Simulation summary

rev-vdW-DF2 predicts that the reaction CH3* → CH2* + H* on Ru(10-11) has a C-H bond length in the transition state (breaking bond) of 1.61 angstrom, a magnitude of the TS imaginary frequency with the slab atoms held fixed of 865 1/cm, a net adsorbate charge at the transition state from Bader analysis of -0.39 e and a ZPE correction to the forward barrier of -0.12 eV.

rev-vdW-DF2 predicts that the loss of one H atom from adsorbed (CH$_{3}$)$_{3}$CNH$_{2}$ to the Rh(111) surface, leaving CH$_{3}$C(CH$_{2}$)(CH$_{3}$)NH$_{2}$* and H* has a C-H bond length in the transition state (breaking bond) of 1.52 angstrom, a magnitude of the TS imaginary frequency with the slab atoms held fixed of 946 1/cm, a net adsorbate charge at the transition state from Bader analysis of 0.13 e and a ZPE correction to the forward barrier of -0.16 eV.

rev-vdW-DF2 predicts that the loss of one H atom from adsorbed CHCHCHC to the Mo(110) surface, leaving CCHCHC* and H* has a C-H bond length in the transition state (breaking bond) of 1.52 angstrom, a magnitude of the TS imaginary frequency with the slab atoms held fixed of 1037 1/cm, a net adsorbate charge at the transition state from Bader analysis of -1.88 e and a ZPE correction to the forward barrier of -0.13 eV.